* GaSBr, two-dimensional structure, ε_biax = +0.5% in plane: PBE0@PBE CBM depth below vacuum 4.21 eV
* Sn3Si5 (space group No. 35), uniaxially strained by +2% along [100]: DFT-LDA E(ε) − E(0) 3.220 meV/atom, σ (uniaxial, tension positive) 2.138 GPa
* Ta3Nb5 (space group Pmmm): MACE-MPA-0 (machine-learned potential) Voigt–Reuss–Hill shear modulus 21.31 GPa, isotropic Young's modulus in the Voigt–Reuss–Hill (VRH) scheme 61.46 GPa, νH 0.442, longitudinal wave velocity of the polycrystalline aggregate 4.233 km/s, shear sound speed (polycrystalline) 1.366 km/s, Debye temperature ΘD from the average sound velocity 175.7 K
* AuS (space group Fm-3m): GGA-PBEsol bulk elastic modulus 126 GPa
* PtNiTe2 (space group No. 160), (0001) plane strained biaxially by +0.8%: AM05 DOS within ~0.2 eV of EF 0.512 states/eV per atom, mean carrier speed at the Fermi energy 6.835 10⁵ m/s
* Ga2NAs (space group No. 156): GGA-PBE mean atomic volume 17.8 A^3/atom
* famatinite-type Cu3AsSe4, (100) plane strained biaxially by +0.75%: PW91 calculated energy band gap 0.00 eV [experiment: unstrained Cu3AsSe4 (I-42m): band gap = 0.88 eV (298 K)]
* In4P3Sb (space group Amm2), +2.4% uniaxial strain along [010], other dimensions held: SevenNet-0 (machine-learned potential) E(ε) − E(0) 3.390 meV/atom, σ (uniaxial, tension positive) 1.536 GPa